Task: estimate the r2SCAN result for a Bi_Ge center (site 1 of 2) in Pd₂Ge (space group P31m) (1 of 9 replaced).
Answer: a-axis lattice constant 6.851 Å, c 3.438 Å, mean dopant-site bond length (CN = 9) 2.707 Å and relative change in volume per atom 3.304 %

Q: What does HSE06 give for boron-site zinc (site 1 of 2) in Cd2B2O5 (space group P-1) (substituted fraction x = 1/8)?
A: The a-axis lattice constant is 3.474 Å, the unit-cell parameter b is 6.570 Å, the c is 10.01 Å, the mean dopant-site bond length (CN = 3) is 1.863 Å and the relative change in volume per atom is 4.068 %.

Task: estimate the PBEsol result for a N_O center (next to 4 Gd) in pyrochlore Gd₂Ti₂O₇ (1 of 28 replaced).
Answer: a-axis lattice constant 10.12 Å, mean dopant-site bond length (CN = 4) 2.184 Å and relative change in volume per atom 0.003 %

Task: estimate the r2SCAN result for Ba₄Ga (space group I4/m).
Answer: a-axis lattice constant 11.00 Å and c 4.216 Å

Q: What does r2SCAN give for a Sc_Zr center (site 2 of 4) in Zr₄V₃N₇ (space group R3m) (with 25% scandium)?
A: The a-axis lattice constant is 3.134 Å, the c is 51.85 Å, the mean dopant-site bond length (CN = 6) is 2.225 Å and the relative change in volume per atom is -1.216 %.

Task: estimate the r2SCAN result for Sr₂ZrMnO₆ (space group Fm3̄m) (remark: not the ground state).
Answer: a-axis lattice constant 7.913 Å
Experiment gives it a = 7.84 Å (double perovskite).

Q: What does HSE06 give for Pb₄CdSTe₄ (space group R3̄m)?
A: The a-axis lattice constant is 4.468 Å, the c is 54.62 Å, the calculated density is 7.826 g/cm³, the ⟨dNN⟩ is 3.119 Å and the separation of the closest pair of atoms is 3.032 Å.

Q: What does HSE06 give for Cl substituting for Br (site 2 of 2) in RbK2SbBr6 (space group R3) (1 in 18)?
A: The a-axis lattice constant is 8.158 Å, the c is 21.20 Å, the average distance from the dopant site to its nearest neighbor is 2.729 Å and the relative change in volume per atom is -0.818 %.

Q: What does HSE06 give for CsClF2 (space group Pnnm)?
A: The a-axis lattice constant is 5.968 Å, the unit-cell parameter b is 7.653 Å, the c is 4.915 Å, the calculated density is 3.052 g/cm³, the ⟨dNN⟩ is 2.154 Å and the separation of the closest pair of atoms is 1.843 Å.

Task: estimate the HSE06+D3 result for ScBiSb₂Se₆ (space group Cm).
Answer: a-axis lattice constant 19.56 Å, unit-cell parameter b 3.977 Å, c 7.052 Å, calculated density 5.917 g/cm³, ⟨dNN⟩ 2.723 Å and β (conventional cell) 96.43 °

Q: What does r2SCAN give for RhPd₄ (space group C2/m)?
A: The a-axis lattice constant is 4.767 Å, the unit-cell parameter b is 2.752 Å, the c is 11.29 Å, the calculated density is 11.97 g/cm³, the ⟨dNN⟩ is 2.722 Å and the mean separation ⟨d⟩ between rhodium and its 12 closest neighbors is 2.727 Å.

Q: What does r2SCAN give for a S_O center (3-fold site) in BaSi₄O₉ (space group P6̄c2) (1 of 18 replaced)?
A: The a-axis lattice constant is 6.594 Å, the c is 9.518 Å, the mean dopant-site bond length (CN = 2) is 2.229 Å and the relative change in volume per atom is 4.311 %.